Calculated properties

r²SCAN predicts that Zr3RhIrIn3 intermetallic [P-6] has a states at Fermi level with spin-orbit coupling of 0.34 per eV per atom.
r²SCAN predicts that Pd8P2S [C2/m] has a width of hyperbolic range of 0.00 eV and a mean interband ε2 from 800 to 2500 nm of 38.